Calculated properties

Crystal  Theory  Remark  Ideal work of separation (unrelaxed) [J/m²]  Interface distance d [Å]  Contact work function [eV]  VL shift on addition of the two-dimensional layer [eV]
monolayer GeSe on Ga(010)  r²SCAN+rVV10  the sheet didn't stay whole  1.13  2.55  4.83  -0.379